Sr2Cu3ZnAl4 [P-4m2] by DFT-r2SCAN → per-atom electron population of the occupied Cu(3d) states 9.7, E_F-referenced center of mass of the occupied Cu 3d partial DOS -3.28 eV, per-atom electron population of the occupied Zn(3d) states 9.9, E_F-referenced center of mass of the occupied Zn 3d partial DOS -7.51 eV, per-atom electron population of the occupied Al(3p) states 2.7, E_F-referenced center of mass of the occupied Al 3p partial DOS -2.30 eV
Cu4Au [Immm] by DFT-r2SCAN → per-atom electron population of the occupied Cu(3d) states 9.8, E_F-referenced center of mass of the occupied Cu 3d partial DOS -2.84 eV, per-atom electron population of the occupied Au(5d) states 9.7, E_F-referenced center of mass of the occupied Au 5d partial DOS -5.09 eV
LaAgZn11 [C2/m] by DFT-r2SCAN → per-atom electron population of the occupied Zn(3d) states 10, E_F-referenced center of mass of the occupied Zn 3d partial DOS -7.61 eV
Y6AsP3S2 [C2/m] by DFT-r2SCAN → per-atom electron population of the occupied Y(4d) states 2.0, per-atom electron population of the occupied As(4s) states 1.5, E_F-referenced center of mass of the occupied As 4s partial DOS -11.14 eV, per-atom electron population of the occupied As(4p) states 4.0, E_F-referenced center of mass of the occupied As 4p partial DOS -2.98 eV, per-atom electron population of the occupied P(3p) states 4.0